spinel Co3O4 | AM05 (remark: not the ground state) | net magnetization 0.43 μB per atom
ScGaSi2O7 (C2, #5) | MACE-MPA-0 (machine-learned potential) | Hill-averaged shear modulus G_H 67.86 GPa | Young's modulus E in the Hill approximation 177.3 GPa | Poisson's ratio (Voigt–Reuss–Hill average) 0.306 | longitudinal acoustic velocity (polycrystalline average) 7.984 km s⁻¹ | speed of sound (shear waves, polycrystal) 4.221 km s⁻¹ | Debye temperature Θ_D from the average sound velocity 627.7 K
ordered Ge0.5Si2.5N4 (I-4, #82), +1% (110) biaxial strain | r²SCAN | cell volume per atom 10.0 A^3/atom
Pt5CoSi2Ge (Pm, #6) | MACE-MPA-0 (machine-learned potential) (remark: without LO-TO splitting) | maximum zone-center phonon frequency (no LO-TO splitting) 359 1/cm
ScP2S4I (P4/mmm, #123) | r²SCAN | cell volume per atom 24.4 A^3/atom
HfTiNbN3 (I4mm, #107), uniaxial strain ∥ [110]: +0.5% | GGA-PBEsol | cell volume per atom 10.6 A^3/atom
InGaTe2 (P-6m2) | PBE+D3(BJ) | lowest q = 0 optical phonon frequency ν_opt (minus sign if imaginary) 22.32 1/cm
GeSiCSn (R3m, #160), shear strain of +3% between the [1-100] and [11-20] directions | PET-OMAD-S (machine-learned potential) | strain energy per atom 3.151 meV atom⁻¹ | tangential stress 1.853 GPa
HfWTi2O8 (Cmm2, #35) | HSEsol | calculated bandgap energy 0.00 eV
AgAuSn (I4/mmm, #139) | GGA-PBEsol | cell parameter a 4.102 Å | unit-cell edge length c 14.06 Å | density ρ 11.89 g/cm³ | average nearest-neighbor distance ⟨d_NN⟩ 2.769 Å
CoNiSi4 (P4/nmm), +1.8% shear strain between [001] and [100] | GGA-PBE | electronic density of states near the Fermi level (within about 0.4 eV) 0.225 states/eV per atom | strain energy per atom 1.403 meV atom⁻¹ | tangential stress 1.814 GPa
TiBrCl (P4/nmm, #129) | LDA (remark: doubtful) | average electron effective mass 0.69 m0
Mo3ReS8 (P-6m2, #187) | PBE+D3(BJ) | K_0 56 GPa
ZrTiWN3 (P3m1) | GGA-PBEsol | cell volume per atom 10.3 A^3/atom
GeSb2SeTe3, sheet, isotropic in-plane strain of +2% | GGA-PBEsol | strain energy per atom 5.761 meV atom⁻¹ | mean normal membrane stress (tension positive) 2.150 N/m
ScIn2GaO6 (R3, #146), uniaxial strain ∥ [1-100]: -2% | GGA-PBE | average electron effective mass 0.29 m0